DFT results

Within LDA, MgLu2SiO6 (R-3) (remark: doubtful: it includes the strain energy of another functional's geometry) is found to have a formation energy per atom of -3.46 eV atom⁻¹.